First-principles data

## (2×1)-reconstructed silicon (100) surface with one fluorine atom bonded to each dimer atom, one impact of a neutral 25 eV Cl atom, 0° incidence (along the normal), aimed 0.1 Å from the top Si atom, passing an F 1.5 Å above the top at 0.59 Å and an Si at the top at 0.10 Å, slab temperature 0 K
PBEsol on r²SCAN geometries results
remark: not checked against measurements; one trajectory, not a mean
lasting energy change (of the relaxed slab holding the Cl and whatever left it, at rest, over the untouched slab and the free projectile): 1.04 eV

## uncovered (-111) face of HfO₂ in the monoclinic phase, one impact of a neutral 25 eV C atom, incidence along the normal, b = 1.69 Å to O at the top and b = 0.10 Å to Hf at depth 0.9 Å below the top, aimed 0.1 Å from the highest Hf atom, slab at 0 K
r²SCAN+rVV10 on r²SCAN geometries results
remark: not checked against measurements; one trajectory, not a mean; too near zero to tell its sign
lasting energy change (of the relaxed slab and whatever left it, at rest, over the untouched slab and the free projectile): 0.14 eV